When F on O's site (2.4 Å into the orthorhombic Hf0.5Zr0.5O2 from the electrode's outer plane that the polarization points towards; nearest its centre are F at 0.0 Å, Zr at 2.1 Å and Zr at 2.1 Å) in a stack of W(001)/o-Hf0.5Zr0.5O2/W(001) heterostructure with excess O at an areal density of 6.0 nm⁻² is calculated with PBEsol on r²SCAN geometries (remark: atoms' shifts narrowly missed their lab check; one small model of the interface; the stack has a lower, rebuilt form), the initial-state Zr 3d BE shift due to the defect for the atom with the lower of 2 distinct values 2.1 Å from its center is 0.11 eV, the defect-induced Zr 3d XPS binding energy shift in the initial-state approximation for the one atom of the higher-valued of 2 types located 2.1 Å from the center of the defect is 0.24 eV, the O 1s ΔBE due to the defect (initial state, single atom, r = 2.4 Å from the defect centre) is 0.25 eV, the O 1s ΔBE due to the defect (initial state, single atom, r = 2.6 Å from the defect centre) is 0.00 eV, the initial-state O 1s core-level shift (CLS) in binding energy due to the defect for a single atom at 2.7 Å from its centre (3rd highest in value of 3 inequivalent sites there) is -0.08 eV and the initial-state ΔBE(O 1s) due to the defect (single atom, 2nd highest ΔBE of 3 site types 2.7 Å from defect center) is 0.05 eV.